Within Boltzmann equation in the hybrid HSE06, with In's mass set to 69.7, famatinite-type In$_{0.25}$Ga$_{0.75}$N (temperature: 300, mass of: In, mass: 69.7) is found to have a coherence fraction κ$_{C}$/κ$_{L}$ at 300 K (HSE06 phonon BTE, one element's mass changed) of 0.00 %, a proportion of heat-carrying phonon scattering due to 4-phonon interactions at 300 K (Peierls-Boltzmann equation, HSE06 hybrid functional, one element assigned a different mass) of 5.0 %, a median mean free path for heat conduction at 300 K from the phonon Boltzmann equation with HSE06 and a modified mass for one element of 245.6 nm, an a-axis lattice thermal conductivity at 300 K (BTE, HSE06, atomic mass of one element modified) of 131.34 W m-1 K-1, a κ$_{L}$ along b at 300 K (BTE, HSE06, one element's mass modified) of 131.34 W m-1 K-1 and a lattice thermal conductivity along the c axis at 300 K (BTE, HSE06) with the atomic mass of one element altered of 123.86 W m-1 K-1.
Within Boltzmann equation in the hybrid HSE06, with B's mass set to 27, calcite-type aluminum orthoborate (temperature: 300, grain: 20, mass of: B, mass: 27.0) is found to have a coherence fraction κ$_{C}$/κ$_{L}$ at 300 K (HSE06 phonon BTE, one element's mass changed) of 1.29 %, a proportion of heat-carrying phonon scattering due to 4-phonon interactions at 300 K (Peierls-Boltzmann equation, HSE06 hybrid functional, one element assigned a different mass) of 2.4 %, a median mean free path for heat conduction at 300 K from the phonon Boltzmann equation with HSE06 and a modified mass for one element of 33.2 nm, an a-axis lattice thermal conductivity at 300 K (BTE, HSE06, atomic mass of one element modified) of 37.44 W m-1 K-1, a κ$_{L}$ along b at 300 K (BTE, HSE06, one element's mass modified) of 37.44 W m-1 K-1 and a lattice thermal conductivity along the c axis at 300 K (BTE, HSE06) with the atomic mass of one element altered of 34.52 W m-1 K-1.
chalcopyrite NaPN2 (I-42d) (temperature: 300, mass of: Na, mass: 6.9) was studied in Boltzmann equation in the hybrid HSE06, with Na's mass set to 6.9, where its coherence fraction κ$_{C}$/κ$_{L}$ at 300 K (HSE06 phonon BTE, one element's mass changed) equals 1.50 %, its proportion of heat-carrying phonon scattering due to 4-phonon interactions at 300 K (Peierls-Boltzmann equation, HSE06 hybrid functional, one element assigned a different mass) equals 9.6 %, its median mean free path for heat conduction at 300 K from the phonon Boltzmann equation with HSE06 and a modified mass for one element equals 68.4 nm, its a-axis lattice thermal conductivity at 300 K (BTE, HSE06, atomic mass of one element modified) equals 29.60 W m-1 K-1, its κ$_{L}$ along b at 300 K (BTE, HSE06, one element's mass modified) equals 29.60 W m-1 K-1 and its lattice thermal conductivity along the c axis at 300 K (BTE, HSE06) with the atomic mass of one element altered equals 24.20 W m-1 K-1.
ZnB2O4 (I-4, no. 82) (temperature: 300, grain: 20, mass of: Zn, mass: 24.3) was studied in Boltzmann equation in the hybrid HSE06, with Zn's mass set to 24.3, where its coherence fraction κ$_{C}$/κ$_{L}$ at 300 K (HSE06 phonon BTE, one element's mass changed) equals 0.51 %, its proportion of heat-carrying phonon scattering due to 4-phonon interactions at 300 K (Peierls-Boltzmann equation, HSE06 hybrid functional, one element assigned a different mass) equals 3.7 %, its median mean free path for heat conduction at 300 K from the phonon Boltzmann equation with HSE06 and a modified mass for one element equals 166.3 nm, its a-axis lattice thermal conductivity at 300 K (BTE, HSE06, atomic mass of one element modified) equals 42.04 W m-1 K-1, its κ$_{L}$ along b at 300 K (BTE, HSE06, one element's mass modified) equals 42.04 W m-1 K-1 and its lattice thermal conductivity along the c axis at 300 K (BTE, HSE06) with the atomic mass of one element altered equals 42.93 W m-1 K-1.
Within Boltzmann equation in the hybrid HSE06, with Au's mass set to 108, Au$_{3}$SbS$_{3}$ (#161) (temperature: 300, mass of: Au, mass: 108.0) is found to have a coherence fraction κ$_{C}$/κ$_{L}$ at 300 K (HSE06 phonon BTE, one element's mass changed) of 6.00 %, a proportion of heat-carrying phonon scattering due to 4-phonon interactions at 300 K (Peierls-Boltzmann equation, HSE06 hybrid functional, one element assigned a different mass) of 21.0 %, a median mean free path for heat conduction at 300 K from the phonon Boltzmann equation with HSE06 and a modified mass for one element of 15.0 nm, an a-axis lattice thermal conductivity at 300 K (BTE, HSE06, atomic mass of one element modified) of 1.40 W m-1 K-1, a κ$_{L}$ along b at 300 K (BTE, HSE06, one element's mass modified) of 1.40 W m-1 K-1 and a lattice thermal conductivity along the c axis at 300 K (BTE, HSE06) with the atomic mass of one element altered of 1.95 W m-1 K-1.
Within Boltzmann equation in the hybrid HSE06, with Li's mass set to 1, 2H-LiTaS2 (P63/mmc) (temperature: 300, mass of: Li, mass: 1.0) is found to have a coherence fraction κ$_{C}$/κ$_{L}$ at 300 K (HSE06 phonon BTE, one element's mass changed) of 0.00 %, a proportion of heat-carrying phonon scattering due to 4-phonon interactions at 300 K (Peierls-Boltzmann equation, HSE06 hybrid functional, one element assigned a different mass) of 7.0 %, a median mean free path for heat conduction at 300 K from the phonon Boltzmann equation with HSE06 and a modified mass for one element of 139.2 nm, an a-axis lattice thermal conductivity at 300 K (BTE, HSE06, atomic mass of one element modified) of 48.22 W m-1 K-1, a κ$_{L}$ along b at 300 K (BTE, HSE06, one element's mass modified) of 48.22 W m-1 K-1 and a lattice thermal conductivity along the c axis at 300 K (BTE, HSE06) with the atomic mass of one element altered of 7.03 W m-1 K-1.
Within Boltzmann equation in the hybrid HSE06, with Co's mass set to 102.9, cobalt(III) oxide (Co$_{2}$O$_{3}$) (#60) (temperature: 300, mass of: Co, mass: 102.9) is found to have a coherence fraction κ$_{C}$/κ$_{L}$ at 300 K (HSE06 phonon BTE, one element's mass changed) of 0.46 %, a proportion of heat-carrying phonon scattering due to 4-phonon interactions at 300 K (Peierls-Boltzmann equation, HSE06 hybrid functional, one element assigned a different mass) of 1.4 %, a median mean free path for heat conduction at 300 K from the phonon Boltzmann equation with HSE06 and a modified mass for one element of 122.7 nm, an a-axis lattice thermal conductivity at 300 K (BTE, HSE06, atomic mass of one element modified) of 48.99 W m-1 K-1, a κ$_{L}$ along b at 300 K (BTE, HSE06, one element's mass modified) of 66.99 W m-1 K-1 and a lattice thermal conductivity along the c axis at 300 K (BTE, HSE06) with the atomic mass of one element altered of 67.10 W m-1 K-1.
behierite (tantalum borate) (temperature: 300, mass of: Ta, mass: 92.9) was studied in Boltzmann equation in the hybrid HSE06, with Ta's mass set to 92.9, where its coherence fraction κ$_{C}$/κ$_{L}$ at 300 K (HSE06 phonon BTE, one element's mass changed) equals 0.98 %, its proportion of heat-carrying phonon scattering due to 4-phonon interactions at 300 K (Peierls-Boltzmann equation, HSE06 hybrid functional, one element assigned a different mass) equals 2.2 %, its median mean free path for heat conduction at 300 K from the phonon Boltzmann equation with HSE06 and a modified mass for one element equals 140.6 nm, its a-axis lattice thermal conductivity at 300 K (BTE, HSE06, atomic mass of one element modified) equals 45.08 W m-1 K-1, its κ$_{L}$ along b at 300 K (BTE, HSE06, one element's mass modified) equals 45.08 W m-1 K-1 and its lattice thermal conductivity along the c axis at 300 K (BTE, HSE06) with the atomic mass of one element altered equals 59.30 W m-1 K-1.
Within Boltzmann equation in the hybrid HSE06, with Ta's mass set to 92.9, NaTaO$_{2}$ (#194) (temperature: 300, mass of: Ta, mass: 92.9) is found to have a coherence fraction κ$_{C}$/κ$_{L}$ at 300 K (HSE06 phonon BTE, one element's mass changed) of 0.36 %, a proportion of heat-carrying phonon scattering due to 4-phonon interactions at 300 K (Peierls-Boltzmann equation, HSE06 hybrid functional, one element assigned a different mass) of 8.0 %, a median mean free path for heat conduction at 300 K from the phonon Boltzmann equation with HSE06 and a modified mass for one element of 47.6 nm, an a-axis lattice thermal conductivity at 300 K (BTE, HSE06, atomic mass of one element modified) of 47.62 W m-1 K-1, a κ$_{L}$ along b at 300 K (BTE, HSE06, one element's mass modified) of 47.62 W m-1 K-1 and a lattice thermal conductivity along the c axis at 300 K (BTE, HSE06) with the atomic mass of one element altered of 8.65 W m-1 K-1.
B$_{2}$AsP (#122) (temperature: 300, mass of: B, mass: 69.7) was studied in Boltzmann equation in the hybrid HSE06, with B's mass set to 69.7, where its coherence fraction κ$_{C}$/κ$_{L}$ at 300 K (HSE06 phonon BTE, one element's mass changed) equals 0.00 %, its proportion of heat-carrying phonon scattering due to 4-phonon interactions at 300 K (Peierls-Boltzmann equation, HSE06 hybrid functional, one element assigned a different mass) equals 2.0 %, its median mean free path for heat conduction at 300 K from the phonon Boltzmann equation with HSE06 and a modified mass for one element equals 539.2 nm, its a-axis lattice thermal conductivity at 300 K (BTE, HSE06, atomic mass of one element modified) equals 113.13 W m-1 K-1, its κ$_{L}$ along b at 300 K (BTE, HSE06, one element's mass modified) equals 113.13 W m-1 K-1 and its lattice thermal conductivity along the c axis at 300 K (BTE, HSE06) with the atomic mass of one element altered equals 114.89 W m-1 K-1.
sodium oxide (Na$_{2}$O) (#225) (temperature: 300, grain: 20, mass of: Na, mass: 6.9) was studied in Boltzmann equation in the hybrid HSE06, with Na's mass set to 6.9, where its coherence fraction κ$_{C}$/κ$_{L}$ at 300 K (HSE06 phonon BTE, one element's mass changed) equals 4.69 %, its proportion of heat-carrying phonon scattering due to 4-phonon interactions at 300 K (Peierls-Boltzmann equation, HSE06 hybrid functional, one element assigned a different mass) equals 13.0 %, its median mean free path for heat conduction at 300 K from the phonon Boltzmann equation with HSE06 and a modified mass for one element equals 8.6 nm, its a-axis lattice thermal conductivity at 300 K (BTE, HSE06, atomic mass of one element modified) equals 10.89 W m-1 K-1, its κ$_{L}$ along b at 300 K (BTE, HSE06, one element's mass modified) equals 10.89 W m-1 K-1 and its lattice thermal conductivity along the c axis at 300 K (BTE, HSE06) with the atomic mass of one element altered equals 10.89 W m-1 K-1.
Within Boltzmann equation in the hybrid HSE06, with Al's mass set to 58.9, ZnAlRhO4 (Imma) (temperature: 300, mass of: Al, mass: 58.9) is found to have a coherence fraction κ$_{C}$/κ$_{L}$ at 300 K (HSE06 phonon BTE, one element's mass changed) of 0.74 %, a proportion of heat-carrying phonon scattering due to 4-phonon interactions at 300 K (Peierls-Boltzmann equation, HSE06 hybrid functional, one element assigned a different mass) of 3.4 %, a median mean free path for heat conduction at 300 K from the phonon Boltzmann equation with HSE06 and a modified mass for one element of 212.0 nm, an a-axis lattice thermal conductivity at 300 K (BTE, HSE06, atomic mass of one element modified) of 36.13 W m-1 K-1, a κ$_{L}$ along b at 300 K (BTE, HSE06, one element's mass modified) of 43.33 W m-1 K-1 and a lattice thermal conductivity along the c axis at 300 K (BTE, HSE06) with the atomic mass of one element altered of 41.41 W m-1 K-1.
CaPtO3 (Cmcm) (temperature: 300, mass of: Ca, mass: 87.6) was studied in Boltzmann equation in the hybrid HSE06, with Ca's mass set to 87.6, where its coherence fraction κ$_{C}$/κ$_{L}$ at 300 K (HSE06 phonon BTE, one element's mass changed) equals 0.71 %, its proportion of heat-carrying phonon scattering due to 4-phonon interactions at 300 K (Peierls-Boltzmann equation, HSE06 hybrid functional, one element assigned a different mass) equals 6.7 %, its median mean free path for heat conduction at 300 K from the phonon Boltzmann equation with HSE06 and a modified mass for one element equals 38.7 nm, its a-axis lattice thermal conductivity at 300 K (BTE, HSE06, atomic mass of one element modified) equals 43.00 W m-1 K-1, its κ$_{L}$ along b at 300 K (BTE, HSE06, one element's mass modified) equals 10.66 W m-1 K-1 and its lattice thermal conductivity along the c axis at 300 K (BTE, HSE06) with the atomic mass of one element altered equals 20.58 W m-1 K-1.
Within Boltzmann equation in the hybrid HSE06, with Sr's mass set to 152, double perovskite Sr2AlTaO6 (Fm-3m) (temperature: 300, mass of: Sr, mass: 152.0) is found to have a coherence fraction κ$_{C}$/κ$_{L}$ at 300 K (HSE06 phonon BTE, one element's mass changed) of 6.78 %, a proportion of heat-carrying phonon scattering due to 4-phonon interactions at 300 K (Peierls-Boltzmann equation, HSE06 hybrid functional, one element assigned a different mass) of 12.5 %, a median mean free path for heat conduction at 300 K from the phonon Boltzmann equation with HSE06 and a modified mass for one element of 5.9 nm, an a-axis lattice thermal conductivity at 300 K (BTE, HSE06, atomic mass of one element modified) of 8.61 W m-1 K-1, a κ$_{L}$ along b at 300 K (BTE, HSE06, one element's mass modified) of 8.61 W m-1 K-1 and a lattice thermal conductivity along the c axis at 300 K (BTE, HSE06) with the atomic mass of one element altered of 8.61 W m-1 K-1.
Within Boltzmann equation in the hybrid HSE06, with Rh's mass set to 192.2, CdRh$_{2}$Se$_{4}$ (#227) (temperature: 300, grain: 50, mass of: Rh, mass: 192.2) is found to have a coherence fraction κ$_{C}$/κ$_{L}$ at 300 K (HSE06 phonon BTE, one element's mass changed) of 1.21 %, a proportion of heat-carrying phonon scattering due to 4-phonon interactions at 300 K (Peierls-Boltzmann equation, HSE06 hybrid functional, one element assigned a different mass) of 6.2 %, a median mean free path for heat conduction at 300 K from the phonon Boltzmann equation with HSE06 and a modified mass for one element of 187.4 nm, an a-axis lattice thermal conductivity at 300 K (BTE, HSE06, atomic mass of one element modified) of 14.95 W m-1 K-1, a κ$_{L}$ along b at 300 K (BTE, HSE06, one element's mass modified) of 14.95 W m-1 K-1 and a lattice thermal conductivity along the c axis at 300 K (BTE, HSE06) with the atomic mass of one element altered of 14.95 W m-1 K-1.
Within Boltzmann equation in the hybrid HSE06, with Li's mass set to 1, LiAlSn$_{3}$O$_{8}$ (#186) (temperature: 300, mass of: Li, mass: 1.0) is found to have a coherence fraction κ$_{C}$/κ$_{L}$ at 300 K (HSE06 phonon BTE, one element's mass changed) of 2.02 %, a proportion of heat-carrying phonon scattering due to 4-phonon interactions at 300 K (Peierls-Boltzmann equation, HSE06 hybrid functional, one element assigned a different mass) of 2.3 %, a median mean free path for heat conduction at 300 K from the phonon Boltzmann equation with HSE06 and a modified mass for one element of 111.3 nm, an a-axis lattice thermal conductivity at 300 K (BTE, HSE06, atomic mass of one element modified) of 16.26 W m-1 K-1, a κ$_{L}$ along b at 300 K (BTE, HSE06, one element's mass modified) of 16.26 W m-1 K-1 and a lattice thermal conductivity along the c axis at 300 K (BTE, HSE06) with the atomic mass of one element altered of 13.18 W m-1 K-1.
Within Boltzmann equation in the hybrid HSE06, with Rb's mass set to 39, Rb$_{3}$Ca$_{2}$VMo$_{2}$O$_{12}$ (#15) (temperature: 300, mass of: Rb, mass: 39.0) is found to have a coherence fraction κ$_{C}$/κ$_{L}$ at 300 K (HSE06 phonon BTE, one element's mass changed) of 57.33 %, a proportion of heat-carrying phonon scattering due to 4-phonon interactions at 300 K (Peierls-Boltzmann equation, HSE06 hybrid functional, one element assigned a different mass) of 29.7 %, a median mean free path for heat conduction at 300 K from the phonon Boltzmann equation with HSE06 and a modified mass for one element of 12.0 nm, an a-axis lattice thermal conductivity at 300 K (BTE, HSE06, atomic mass of one element modified) of 0.72 W m-1 K-1, a κ$_{L}$ along b at 300 K (BTE, HSE06, one element's mass modified) of 0.66 W m-1 K-1 and a lattice thermal conductivity along the c axis at 300 K (BTE, HSE06) with the atomic mass of one element altered of 0.73 W m-1 K-1.
Within Boltzmann equation in the hybrid HSE06, with Ga's mass set to 100, ZnGaON (#160) (temperature: 300, grain: 20, mass of: Ga, mass: 100.0) is found to have a coherence fraction κ$_{C}$/κ$_{L}$ at 300 K (HSE06 phonon BTE, one element's mass changed) of 0.35 %, a proportion of heat-carrying phonon scattering due to 4-phonon interactions at 300 K (Peierls-Boltzmann equation, HSE06 hybrid functional, one element assigned a different mass) of 5.4 %, a median mean free path for heat conduction at 300 K from the phonon Boltzmann equation with HSE06 and a modified mass for one element of 203.1 nm, an a-axis lattice thermal conductivity at 300 K (BTE, HSE06, atomic mass of one element modified) of 64.35 W m-1 K-1, a κ$_{L}$ along b at 300 K (BTE, HSE06, one element's mass modified) of 64.35 W m-1 K-1 and a lattice thermal conductivity along the c axis at 300 K (BTE, HSE06) with the atomic mass of one element altered of 60.19 W m-1 K-1.
Within Boltzmann equation in the hybrid HSE06, with B's mass set to 30, LaWB$_{4}$ (#55) (temperature: 300, mass of: B, mass: 30.0) is found to have a coherence fraction κ$_{C}$/κ$_{L}$ at 300 K (HSE06 phonon BTE, one element's mass changed) of 1.10 %, a proportion of heat-carrying phonon scattering due to 4-phonon interactions at 300 K (Peierls-Boltzmann equation, HSE06 hybrid functional, one element assigned a different mass) of 1.3 %, a median mean free path for heat conduction at 300 K from the phonon Boltzmann equation with HSE06 and a modified mass for one element of 127.7 nm, an a-axis lattice thermal conductivity at 300 K (BTE, HSE06, atomic mass of one element modified) of 17.49 W m-1 K-1, a κ$_{L}$ along b at 300 K (BTE, HSE06, one element's mass modified) of 14.62 W m-1 K-1 and a lattice thermal conductivity along the c axis at 300 K (BTE, HSE06) with the atomic mass of one element altered of 26.99 W m-1 K-1.
Within Boltzmann equation in the hybrid HSE06, with Pt's mass set to 47.9, Pt$_{2}$TiO$_{6}$ (#136) (temperature: 300, mass of: Pt, mass: 47.9) is found to have a coherence fraction κ$_{C}$/κ$_{L}$ at 300 K (HSE06 phonon BTE, one element's mass changed) of 1.32 %, a proportion of heat-carrying phonon scattering due to 4-phonon interactions at 300 K (Peierls-Boltzmann equation, HSE06 hybrid functional, one element assigned a different mass) of 4.0 %, a median mean free path for heat conduction at 300 K from the phonon Boltzmann equation with HSE06 and a modified mass for one element of 76.5 nm, an a-axis lattice thermal conductivity at 300 K (BTE, HSE06, atomic mass of one element modified) of 34.08 W m-1 K-1, a κ$_{L}$ along b at 300 K (BTE, HSE06, one element's mass modified) of 34.08 W m-1 K-1 and a lattice thermal conductivity along the c axis at 300 K (BTE, HSE06) with the atomic mass of one element altered of 40.42 W m-1 K-1.
BaSnIr$_{2}$O$_{6}$ (#12) (temperature: 300, mass of: Ba, mass: 40.0) was studied in Boltzmann equation in the hybrid HSE06, with Ba's mass set to 40, where its coherence fraction κ$_{C}$/κ$_{L}$ at 300 K (HSE06 phonon BTE, one element's mass changed) equals 1.79 %, its proportion of heat-carrying phonon scattering due to 4-phonon interactions at 300 K (Peierls-Boltzmann equation, HSE06 hybrid functional, one element assigned a different mass) equals 7.7 %, its median mean free path for heat conduction at 300 K from the phonon Boltzmann equation with HSE06 and a modified mass for one element equals 55.5 nm, its a-axis lattice thermal conductivity at 300 K (BTE, HSE06, atomic mass of one element modified) equals 25.74 W m-1 K-1, its κ$_{L}$ along b at 300 K (BTE, HSE06, one element's mass modified) equals 23.32 W m-1 K-1 and its lattice thermal conductivity along the c axis at 300 K (BTE, HSE06) with the atomic mass of one element altered equals 4.90 W m-1 K-1.
Within Boltzmann equation in the hybrid HSE06, with Co's mass set to 27, zinc cobaltite (ZnCo$_{2}$O$_{4}$) (#227) (temperature: 300, mass of: Co, mass: 27.0) is found to have a coherence fraction κ$_{C}$/κ$_{L}$ at 300 K (HSE06 phonon BTE, one element's mass changed) of 1.93 %, a proportion of heat-carrying phonon scattering due to 4-phonon interactions at 300 K (Peierls-Boltzmann equation, HSE06 hybrid functional, one element assigned a different mass) of 2.7 %, a median mean free path for heat conduction at 300 K from the phonon Boltzmann equation with HSE06 and a modified mass for one element of 203.6 nm, an a-axis lattice thermal conductivity at 300 K (BTE, HSE06, atomic mass of one element modified) of 47.88 W m-1 K-1, a κ$_{L}$ along b at 300 K (BTE, HSE06, one element's mass modified) of 47.88 W m-1 K-1 and a lattice thermal conductivity along the c axis at 300 K (BTE, HSE06) with the atomic mass of one element altered of 47.88 W m-1 K-1.
Within Boltzmann equation in the hybrid HSE06, with S's mass set to 79, CuBe$_{2}$BS$_{4}$ (#121) (temperature: 300, mass of: S, mass: 79.0) is found to have a coherence fraction κ$_{C}$/κ$_{L}$ at 300 K (HSE06 phonon BTE, one element's mass changed) of 0.50 %, a proportion of heat-carrying phonon scattering due to 4-phonon interactions at 300 K (Peierls-Boltzmann equation, HSE06 hybrid functional, one element assigned a different mass) of 7.8 %, a median mean free path for heat conduction at 300 K from the phonon Boltzmann equation with HSE06 and a modified mass for one element of 162.9 nm, an a-axis lattice thermal conductivity at 300 K (BTE, HSE06, atomic mass of one element modified) of 22.61 W m-1 K-1, a κ$_{L}$ along b at 300 K (BTE, HSE06, one element's mass modified) of 22.61 W m-1 K-1 and a lattice thermal conductivity along the c axis at 300 K (BTE, HSE06) with the atomic mass of one element altered of 23.78 W m-1 K-1.
Within Boltzmann equation in the hybrid HSE06, with S's mass set to 79, PdPtS$_{2}$ (#47) (temperature: 300, mass of: S, mass: 79.0) is found to have a coherence fraction κ$_{C}$/κ$_{L}$ at 300 K (HSE06 phonon BTE, one element's mass changed) of 0.00 %, a proportion of heat-carrying phonon scattering due to 4-phonon interactions at 300 K (Peierls-Boltzmann equation, HSE06 hybrid functional, one element assigned a different mass) of 6.0 %, a median mean free path for heat conduction at 300 K from the phonon Boltzmann equation with HSE06 and a modified mass for one element of 156.6 nm, an a-axis lattice thermal conductivity at 300 K (BTE, HSE06, atomic mass of one element modified) of 41.41 W m-1 K-1, a κ$_{L}$ along b at 300 K (BTE, HSE06, one element's mass modified) of 59.17 W m-1 K-1 and a lattice thermal conductivity along the c axis at 300 K (BTE, HSE06) with the atomic mass of one element altered of 35.41 W m-1 K-1.
ordered Ge$_{0.5}$Si$_{0.5}$O$_{2}$ (#65) (temperature: 300, mass of: Si, mass: 72.6) was studied in Boltzmann equation in the hybrid HSE06, with Si's mass set to 72.6, where its coherence fraction κ$_{C}$/κ$_{L}$ at 300 K (HSE06 phonon BTE, one element's mass changed) equals 0.58 %, its proportion of heat-carrying phonon scattering due to 4-phonon interactions at 300 K (Peierls-Boltzmann equation, HSE06 hybrid functional, one element assigned a different mass) equals 2.2 %, its median mean free path for heat conduction at 300 K from the phonon Boltzmann equation with HSE06 and a modified mass for one element equals 74.8 nm, its a-axis lattice thermal conductivity at 300 K (BTE, HSE06, atomic mass of one element modified) equals 39.05 W m-1 K-1, its κ$_{L}$ along b at 300 K (BTE, HSE06, one element's mass modified) equals 46.78 W m-1 K-1 and its lattice thermal conductivity along the c axis at 300 K (BTE, HSE06) with the atomic mass of one element altered equals 66.86 W m-1 K-1.
Within Boltzmann equation in the hybrid HSE06, with Pt's mass set to 72.6, PtGeO$_{4}$ (#43) (temperature: 300, mass of: Pt, mass: 72.6) is found to have a coherence fraction κ$_{C}$/κ$_{L}$ at 300 K (HSE06 phonon BTE, one element's mass changed) of 1.13 %, a proportion of heat-carrying phonon scattering due to 4-phonon interactions at 300 K (Peierls-Boltzmann equation, HSE06 hybrid functional, one element assigned a different mass) of 7.0 %, a median mean free path for heat conduction at 300 K from the phonon Boltzmann equation with HSE06 and a modified mass for one element of 91.0 nm, an a-axis lattice thermal conductivity at 300 K (BTE, HSE06, atomic mass of one element modified) of 27.81 W m-1 K-1, a κ$_{L}$ along b at 300 K (BTE, HSE06, one element's mass modified) of 27.81 W m-1 K-1 and a lattice thermal conductivity along the c axis at 300 K (BTE, HSE06) with the atomic mass of one element altered of 48.79 W m-1 K-1.